First-principles data

Task: estimate the HSE06 with spin–orbit coupling result for Ga2AlAsTe3 [No. 8].
Answer: undoped electrical conductivity over relaxation time along the best-conducting direction at 600 K 0.0058 ×10¹⁸ per Ω m s, undoped electrical conductivity over relaxation time along the best-conducting direction at 900 K 0.14 ×10¹⁸ per Ω m s, undoped σ/τ along the second-best conducting axis at 600 K 0.0045 ×10¹⁸ per Ω m s, undoped σ/τ along the second-best conducting axis at 900 K 0.10 ×10¹⁸ per Ω m s, σ/τ (no doping, third principal direction, T = 600 K) 0.0018 ×10¹⁸ per Ω m s and σ/τ (no doping, third principal direction, T = 900 K) 0.036 ×10¹⁸ per Ω m s

Task: estimate the r²SCAN+rVV10 result for NaScCl4 [No. 60] (for T = 300 K).
Answer: ω at 50% κph accumulation 39 cm-1 and ω at 90% κph accumulation 161 cm-1